DFT results

Q: What does harmonic transition-state theory on RPBE//rev-vdW-DF2 give for the reaction cyclo[CH2CH2CH2CHCH]* → cyclo[CH2CH2CHCHCH]* + H* on Al/Ir-terminated IrAl(110)?
A: The log10 of the forward rate constant in s⁻¹ (200 °C) is 4.8, the log10 of the forward rate constant in s⁻¹ (300 °C) is 6.3, the log10 of the forward rate constant in s⁻¹ (400 °C) is 7.4, the log10 of the backward rate constant in s⁻¹ (300 °C, per site at unit coverages) is 4.9 and the log10 of the reaction probability per collision from the gas (300 °C) is -9.7.

Task: estimate the r²SCAN+rVV10 result for a free-standing (101) film of 8 cation layers cut from polar orthorhombic (Pca21) ZrO2 (polar axis c, with 1 × (O replaced by 2 Cl) on each face per 37 Å² cell, faces named by its polarization as cut) (remark: not checked against measurements; the film left that phase as it relaxed, and what it became depends on the search).
Answer: mean cation Bader charge in cation layer 1 (counted from the polarization's positive face) 2.61 e, mean cation Bader charge in cation layer 2 (counted from the polarization's positive face) 2.66 e, mean cation Bader charge in cation layer 3 (counted from the polarization's positive face) 2.68 e, mean cation Bader charge in cation layer 4 (counted from the polarization's positive face) 2.68 e, mean cation Bader charge in cation layer 5 (counted from the polarization's positive face) 2.68 e and mean cation Bader charge in cation layer 6 (counted from the polarization's positive face) 2.68 e

Task: estimate the DFT-LDA result for polar orthorhombic (Pca21) HfO2 with Gd on 6.25% of the cation sites and Nb on 6.25% of the cation sites (zero pressure, single Hf28Gd2Nb2O64 SQS realization, uniform (no nucleation or domain walls) switching via Pbcm with through-plane O displacement past the cations) (remark: not checked against measurements).
Answer: switching barrier 152.0 meV per formula unit, energy of the reversed state relative to the start, with the dopants left in place 1.1 meV per formula unit and spontaneous polarization (half the charge switched along c) 67.0 μC/cm²

Q: What does RPBE//rev-vdW-DF2 give for the reaction Rh(C2H4)2(acac)* → Rh(CH3C(O)CHC(CH2)O)(C2H4)2* + H* on Rh(111) (acac: acetylacetonate) (remark: it probably has a faster way to split; the reactant is unbound in this method, so this means little)?
A: The activation barrier from the adsorbed reactant is 0.55 eV.

Q: What does HSE06 hybrid DFT give for substitutional gold on the silicon site in beta-trisilicon tetranitride (charge +1, spin 1, about C1 symmetry, nucleus: N with 3 Si at 1.76 to 1.77 Å, 2.5 Å from the atom with the most spin)?
A: The net p spin on the atom (in its PAW sphere) is 0.165 electrons.

Task: estimate the r²SCAN-D4//ωB97X-D3(BJ) result for the gas-phase ion-pair formation e⁻ + MoCl4(OiPr) → MoCl3(OiPr)⁺ + Cl⁻ + e⁻ (remark: not checked against measurements).
Answer: thermochemical threshold energy at 0 K 6.69 eV

Task: estimate the optB88-vdW//rev-vdW-DF2 result for c-CCCHCHCH/Mo(110) (remark: the same calculation in rev-vdW-DF2 missed its lab check).
Answer: formation energy (against CH4(g) and H2(g)) 4.18 eV

Task: estimate the transition-state theory on r²SCAN+rVV10 (no better than guessing on published processes) result for the initial uptake of methoxo(methyl)bis(methylcyclopentadienyl)hafnium after the inhibitor trimethoxy(propyl)silane (100 Pa; a full layer wherever it stays) on clean (111) surface of copper in comparison with amorphous HfO2 bearing 6.7 OH per square nanometer (10 Pa precursor partial pressure) (remark: this method missed its lab check on sticking probabilities; first steps on ideal surfaces, not a film's selectivity; one patch of a glass that a learned potential made; the limits are for a further step that takes 1 s or no time; this approach missed its lab check on selectivity).
Answer: lower limit of log10 of the uptake rate on Cu(111) over that on HfO2 (150 °C) 32.9 and upper limit of log10 of the uptake rate on Cu(111) over that on HfO2 (150 °C) 38.1

Task: estimate the transition-state theory on r²SCAN+rVV10 result for the reaction Si-N + NH3 → Si-NH2 + H-N of one molecule with one Si-N bond in glassy Hf2Si2O5N2 (one site selected as typical, initial bond length 1.7 Å, attacked Si linked to 2 O and 2 N, leaving-group N to 3 Si at 122° and 123° to the bond being broken) (remark: not checked against measurements; a learned potential made the glass; other bonds change too; may be several orders of magnitude too high; the search is unsure in glasses with a metal; rough, as the saddle's unstable mode wasn't resolved; the attacked bond doesn't fully break; a higher saddle may lie on the way; no tunnelling or back reaction).
Answer: log10 of the rate per bond in s⁻¹ (in equilibrium with the gas at 1 bar, 25 °C) -48.0

Q: What does r2SCAN meta-GGA give for interstitial H atom in the vicinity of the a-Al2O3/a-InGaZn4O7 interface (2.1 Å inside a-InGaZn4O7 from interface 2, O coordination number 1 (q = +1) and 1 (q = -1)) (remark: one site in one model; shallow levels aren't counted)?
A: The stable charge across the gap of amorphous InGaZn4O7 is 1 e.

Task: estimate the r²SCAN+rVV10 with HSE06 band edges result for substitutional hafnium on the indium site in zinc blende indium monoantimonide (remark: this method missed its lab check).
Answer: highest stable charge 1 e and lowest stable charge 0.00 e

Q: What does B3LYP-D4/C-PCM give for Si-Si oxidation in SiH(SiH3)2-SiH3 (Si cluster model) by aqueous H2O2 + NH3 (extra explicit H2O: 3, etchant: 1 M and preassociated, oxidation: multistep) (remark: this method missed its lab check)?
A: The Gibbs energy rise at 25 °C (between the two points that set ωB97M-V's barrier) is 87.4 kJ/mol.